DFT results

With r²SCAN molecular dynamics, we obtain for one impact of a neutral 5 eV H atom on initially clean Si(100)-p(2×2) buckled-dimer surface with F at a coverage of 13.5 × 10¹⁴ cm⁻² (normal incidence (θ = 0°), target point 0.1 Å from the highest Si atom, passing 1.30 Å from F 0.8 Å above the top and 1.50 Å from F 0.6 Å above the top, slab held at 0 K, depth below the uppermost host atom (negative values above it)) (remark: one trajectory, not a mean) a kinetic energy of the projectile (at 0.3 fs) of 5.02 eV, a kinetic energy of the projectile (at 2.3 fs) of 4.99 eV, a kinetic energy of the projectile (at 4.4 fs) of 4.72 eV, a kinetic energy of the projectile (at 6.8 fs) of 3.28 eV, a kinetic energy of the projectile (at 8.9 fs) of 0.66 eV and a kinetic energy of the projectile (at 10.5 fs) of 3.69 eV.